Computed values

At the DFT (r2SCAN) level, an In atom (bonded to 5 O; 3.96 Å from the defect) at interstitial H (charge -1; as a hydroxyl; nearest metals In at 2.5 Å, Zn at 2.6 Å, In at 2.8 Å, Zn at 2.8 Å and Zn at 2.8 Å) in underdense amorphous InGaZnO4 of density 4.75 g/cm³ (remark: not checked against measurements; a learned potential made the glass; metals trap two of the electrons, and in HSE06 such forms are almost never as stable as charge +1; includes a lasting rearrangement of the glass; without the cell's charged background, about 0.2 eV higher per unit of positive charge; with the core hole its sign may differ) shows an In 1s binding energy shift in the initial-state approximation, relative to the In mean in the pristine film of -0.36 eV and an In 1s BE shift (initial state only, same atom, defective minus pristine) of -0.20 eV.